First-principles data

1. Rb3NaAu2Sb2 (space group Pm): r²SCAN calculated band gap 1.02 eV
2. Ga4 Mg2 Y1(001) (space group #15), 14.4 Å thick layer: r²SCAN DOS near EF (about ±0.2 eV) 0.417 states/eV per atom